Calculated properties

Co3NiB4 (Cm, no. 8) / MACE-MPA-0 (machine-learned potential) / bulk elastic modulus: 254 GPa
La3Y5O12 (Pm, no. 6) / MACE-MPA-0 (machine-learned potential) / bulk elastic modulus: 119 GPa
Sc6Zr3SO2 (C2/m, no. 12) / MACE-MPA-0 (machine-learned potential) / bulk elastic modulus: 93 GPa
Sc4PdZnGa2 (R-3m, no. 166) / SevenNet-0 (machine-learned potential) / bulk elastic modulus: 80 GPa
Y2NiSi2 (C2/m) / PET-OMat-S (machine-learned potential) / bulk elastic modulus: 97 GPa
ordered Hg0.8Zn0.2Se0.4Te0.6 (Imm2, no. 44) / Stillinger-Weber (force field) / bulk elastic modulus: 48 GPa
FePd3Cu (Cmcm, no. 63) / GGA-PBEsol / bulk elastic modulus: 194 GPa
Y5Sc3As2P6 (R-3m, no. 166) / r²SCAN / bulk elastic modulus: 91 GPa
CsAg2Cl3 (Cmcm) / SevenNet-l3i5 (machine-learned potential) / bulk elastic modulus: 8 GPa
Ta3MoRh2Co2 (Fmm2, no. 42) / GGA-PBEsol / bulk elastic modulus: 258 GPa
ZrNi5Al4 (P4/mmm) / EAM (force field) / bulk elastic modulus: 93 GPa
NbC (P-6m2) / HSE06 / bulk elastic modulus: 295 GPa [experiment: NbC (Fm-3m): bulk modulus 307 GPa (initial value from lattice parameter compression, shock-based marker pressure scale, high-pressure X-ray diffraction)]